Simulation summary

F$_2$LiPd (P6$_3$/mmc, no. 194) by r²SCAN (remark: the magnetic order is undecided) → net magnetization 0.0 μB/atom
BrITe (P2$_1$/m, no. 11) by optB86b-vdW → mean atomic volume 35 Å^3/atom